Computed values

3R-niobium disulfide (space group R3m)
functional: r²SCAN+D3(BJ)
N(E) within ~0.4 eV of EF: 0.695 states/eV per atom
G_Hill: 28.76 GPa
E_VRH: 73.03 GPa
elastic stiffness c11: 185.6 GPa
elastic stiffness c12: 70.52 GPa
elastic stiffness c13: 7.86 GPa

beta-MnNi
functional: LDA
N(E) within ~0.4 eV of EF: 0.737 states/eV per atom
spin polarisation in the vicinity of the Fermi level: -45.15 %
highest spin magnetic moment among all atomic sites: 3.610 Bohr magnetons

RuN2 (space group Pnnm)
functional: LDA
N(E) within ~0.4 eV of EF: 0.471 states/eV per atom

Pt-Al-In compound PtAlIn (space group P4/nmm), periodic 1/1 multilayer
functional: r²SCAN+SOC
N(E) within ~0.4 eV of EF: 0.367 states/eV per atom

Cu2SnBi (space group P-6m2)
functional: vdW-DF-cx
N(E) within ~0.4 eV of EF: 0.383 states/eV per atom

C2InMnMo3Sn (space group P3m1), periodic 1/1 multilayer
functional: HLE17
N(E) within ~0.4 eV of EF: 0.690 states/eV per atom
spin polarisation in the vicinity of the Fermi level: -4.41 %
highest spin magnetic moment among all atomic sites: 3.095 Bohr magnetons

Hf-Sc-Ru compound HfScRu (space group Pmma), periodic 2/2 multilayer
functional: r2SCAN
N(E) within ~0.4 eV of EF: 0.736 states/eV per atom

ordered Mo0.5W0.5FePt2 (space group P4/mmm), periodic 1/1 multilayer
functional: PBEsol
N(E) within ~0.4 eV of EF: 0.709 states/eV per atom
spin polarisation in the vicinity of the Fermi level: -27.82 %
highest spin magnetic moment among all atomic sites: 2.905 Bohr magnetons
M_orb for the most magnetic atomic species: 0.072 Bohr magnetons
G_Hill: 141.7 GPa
E_VRH: 360.5 GPa